formula	case	method	remark	transition-state energy relative to that on the clean surface, both referenced to the gas phase [eV]
surface reaction Mo((CH3)3CN)2Cl2(a) → Mo((CH3)3CN)2Cl(a) + Cl(a) on Mo(110) with a preadsorbed Zn density of 14.3 nm⁻²	surface cell area 1.75 nm²	optB88-vdW//rev-vdW-DF2	the same calculation in rev-vdW-DF2 missed its lab check on clean surfaces' barriers; the clean surface's value is doubtful	3.73
Si2Cl6* dissociation to SiCl2SiCl3* + Cl* on the (10-12) face of Si-terminated NbSi2 carrying 3.3 N(CH3)2 per nm²	surface cell area 1.53 nm²	optB88-vdW//rev-vdW-DF2	the same calculation in rev-vdW-DF2 missed its lab check on clean surfaces' barriers; the layer rearranges into a higher form than its reference, and a lower one may exist; the search may have missed a lower arrangement of the layer; getting through the layer probably has a higher barrier; it binds differently on the clean surface	-0.39
reaction Si2Cl6* → 2 SiCl3* on Ni/Si-terminated NiSi(111) precovered with 6.9 CO per nm²	surface cell area 1.16 nm²	RPBE//rev-vdW-DF2	the surface itself rearranges; only an estimate, as no saddle converged; the clean surface's value is doubtful; it binds differently on the clean surface	3.05
reaction Sc(N(CH3)2)3* → Sc(N(CH3)2)2* + N(CH3)2* on Al/Sc-terminated Al3Sc(111) precovered with 3.4 CH3CH(CH2)CH3 per nm²	surface cell area 2.03 nm²	optB88-vdW//rev-vdW-DF2	the same calculation in rev-vdW-DF2 missed its lab check on clean surfaces' barriers; the saddle has no imaginary mode on a rigid slab; it binds differently on the clean surface	2.46
reaction Ti(N(CH3)2)2Cl2* → Ti(N(CH3)2)2Cl* + Cl* on Al-terminated Al3Ti(110) precovered with 5.0 C2H5 per nm²	surface cell area 1.4 nm²	rev-vdW-DF2	this method missed its lab check on clean surfaces' barriers; only an estimate, as no saddle converged; it binds differently on the clean surface	2.07
reaction AlH3(N(CH3)3)* → AlH3* + N(CH3)3* on Al/Ni-terminated NiAl(110) precovered with 2.4 dmap per nm²	1.64 nm² cell, dmap: 1-dimethylamino-2-propoxide	optB88-vdW//rev-vdW-DF2	the same calculation in rev-vdW-DF2 missed its lab check on clean surfaces' barriers; the layer has a lower arrangement that the search missed; the barrier may be far too high, as the path may not begin at the reactant's lowest pose; the clean surface's cell may differ in width; the clean surface's value is doubtful	0.21
SiH3N(CH3)2* → SiH2N(CH3)2* + H* on Cl-precovered, Si-terminated tetragonal WSi2(112) (8.0 Cl/nm²)	surface cell area 1.24 nm²	RPBE//rev-vdW-DF2	the layer has a lower arrangement that the search missed; the surface itself rearranges; may include a further rebuilding of the surface; it binds differently on the clean surface	2.42
the reaction Ti(CH3)Cl3* → TiCl3* + CH3* on Si-terminated C54-TiSi2(111) precovered with 17.6 Ti per nm²	1.36 nm² cell	r2SCAN+rVV10//rev-vdW-DF2	the same calculation in rev-vdW-DF2 missed its lab check on clean surfaces' barriers; the clean surface's value is doubtful	-3.99
decomposition of Mo(CO)6* to Mo(CO)5* + CO* on t-MoSi2(112) with Si termination and a precoverage of 6.1 Cl/nm²	surface cell area 1.65 nm²	RPBE//rev-vdW-DF2	the surface itself rearranges; the search may have missed a lower arrangement of the layer; may include a further rebuilding of the surface; it binds differently on the clean surface	0.16
Si3H8* → SiH3SiHSiH3* + H* on Co/Si-terminated CoSi(100) with 3.4 preadsorbed CH2CHCH2 per nm²	surface cell area 1.17 nm²	r2SCAN+rVV10//rev-vdW-DF2	the same calculation in rev-vdW-DF2 missed its lab check on clean surfaces' barriers; the layer rearranges into a higher form than its reference, and a lower one may exist; the slab's lower magnetic state isn't used; the clean surface's value is doubtful	2.06
HCOOH* → HCOO* + H* step on an Ir(111) slab with 2.5 Me-amd per nm² already adsorbed	1.61 nm² cell, Me-amd: N,N'-dimethylacetamidinate	RPBE//rev-vdW-DF2	the barrier may be too high, as the path starts above the reactants' lowest state; it binds differently on the clean surface; the clean surface's cell may differ in width	0.13
the reaction CH3CH2I* → C2H5* + I* on Ru(0001) precovered with 3.1 Me-amd per nm²	1.59 nm² cell, Me-amd: N,N'-dimethylacetamidinate	r2SCAN+rVV10//rev-vdW-DF2	the same calculation in rev-vdW-DF2 missed its lab check on clean surfaces' barriers; the clean surface's cell may differ in width	0.95